Simulation summary

Q: What does r2SCAN give for Mg<sub>5</sub>Hf<sub>3</sub> in P4/mmm, tetragonal (remark: metallic, and in good metals electrons carry most of the heat)?
A: The B/G is 2.32, the longitudinal sound velocity is 3.68 km s⁻¹, the shear sound velocity is 1.93 km s⁻¹, the average elastic wave velocity v<sub>m</sub> is 2.15 km s⁻¹, the characteristic Debye temperature Θ is 227 K and the theoretical minimum κ<sub>L</sub> is 0.53 W m-1 K-1.

Q: What does r2SCAN give for La<sub>2</sub>FeN<sub>3</sub> in C2/c, monoclinic?
A: The B/G is 1.89, the longitudinal sound velocity is 5.60 km s⁻¹, the shear sound velocity is 3.12 km s⁻¹, the average elastic wave velocity v<sub>m</sub> is 3.47 km s⁻¹, the characteristic Debye temperature Θ is 418 K and the theoretical minimum κ<sub>L</sub> is 1.1 W m-1 K-1.

Task: estimate the r2SCAN+U result for Fe<sub>2</sub>Mo<sub>2</sub>O<sub>7</sub>(SeO<sub>3</sub>)<sub>2</sub>·H<sub>2</sub>O in C2/c, monoclinic.
Answer: B/G 1.73, longitudinal sound velocity 4.56 km s⁻¹, shear sound velocity 2.61 km s⁻¹, average elastic wave velocity v<sub>m</sub> 2.90 km s⁻¹, characteristic Debye temperature Θ 373 K and theoretical minimum κ<sub>L</sub> 1.0 W m-1 K-1

Task: estimate the r2SCAN result for BaY<sub>2</sub>Pt<sub>9</sub> in R-3m, rhombohedral (remark: metallic, and in good metals electrons carry most of the heat).
Answer: B/G 2.92, longitudinal sound velocity 4.05 km s⁻¹, shear sound velocity 1.97 km s⁻¹, average elastic wave velocity v<sub>m</sub> 2.21 km s⁻¹, characteristic Debye temperature Θ 247 K and theoretical minimum κ<sub>L</sub> 0.63 W m-1 K-1